First-principles data

methylated amorphous SiO2 (a model of SiOCH), with 2.8 Si-CH3 and 1.4 OH per nm², reaction [CH3O3S]* + Ru(EtCp)2 → EtCp* + [CH3O3S]Ru(EtCp) (Ru(EtCp)2 = bis(ethylcyclopentadienyl)ruthenium) at a full inhibitor layer of methanesulfonic acid (bound by MeSO3H + OH* → CH3SO3* + H2O; 0.7 per nm²), 1.45 nm² cell | ωB97M-V//r2SCAN+rVV10 (remark: not checked against measurements; a higher saddle may lie on the way; from a constrained structure, not a true saddle; one patch of a glass that a learned potential made; the slab may have a lower form) | apparent barrier (transition state vs. separated reactants): 3.40 eV | surface reaction barrier starting from the adsorbed state: 4.15 eV
InGaZnO4 quenched into the amorphous state at 3 K ps⁻¹, O atom (bonded to 3 In at 2.05 to 2.34 Å), defect-free quenched configuration #4 | HSE06 on r2SCAN geometries (remark: such values missed their lab check; a learned potential made the glass) | ¹⁷O quadrupolar coupling constant C_Q: 3.75 MHz